Computed values

Within rVV10, an ultrathin sheet of ReTe₂ (P-1) (1 layer thick) is found to have a hole conductivity effective mass (directional harmonic mean) of 1.022 m0.
Within MS-PBEl, MgPt₆Bi (P4/mmm) is found to have a DOS within ~0.4 eV of EF of 0.520 states/eV per atom.
Within DFT (PBEsol), BaLa3 (R-3m) is found to have a volume of 37.3 A^3/atom.
Within rev-vdW-DF2, a neutral platinum-on-molybdenum antisite in Mo₂RhPt (P4/mmm) (relative to the pure elements, supercell of 32 atoms) (remark: doubtful: it includes the strain energy of another functional's geometry) is found to have an E_form of 0.16 eV.
Within HSE06 hybrid DFT, the (001) surface of BaPd4B (Pnma) (17.9 Å film) is found to have an E_vac − EF of 2.80 eV.
Pd₅Sn (R32) was studied in HSE12s, where its DOS within ~0.2 eV of EF equals 0.372 states/eV per atom.
Within DFT (PBEsol), TiAl₃Co₂Cu₄ (Amm2) is found to have a volume of 12.1 A^3/atom.
Within r2SCAN meta-GGA, a substitutional aluminum impurity at the indium site in φ-AgIn₂ (I4/mcm) (Al doping level: 25%) is found to have a DOS within ~0.4 eV of EF of 0.357 states/eV per atom.
Within HSE06 hybrid DFT, CsRbH₂Br₂Cl₂ (C2) is found to have a shear modulus (VRH average) of 4.44 GPa, an isotropic Young's modulus in the Voigt–Reuss–Hill (VRH) scheme of 11.48 GPa, a mixing energy relative to CsRbH₂Cl₄ and CsRbH₂Br₄ in the I422 structure of -10.20 meV/atom, a VRH Poisson's ratio of 0.291, a longitudinal acoustic velocity (polycrystalline average) of 2.281 km s⁻¹ and a S-wave velocity of the polycrystalline material of 1.238 km s⁻¹.
Within HSE06 hybrid DFT, the (100) surface of Ga3NP2 (I-4m2) (7.3 Å film) is found to have a calculated minimum vertical band gap of 1.377 eV.
A sheet of BiInSb2Se6 (Cm) (2 layers) was studied in r2SCAN+D3(BJ) (remark: doubtful), where its hole conductivity effective mass (directional harmonic mean) equals 0.883 m0.
The (11-20) surface plane of Cs₂PtF₆ (P-3m1) (6.2 Å thick) was studied in DFT (PBEsol), where its surface energy γ equals 0.27 J/m^2.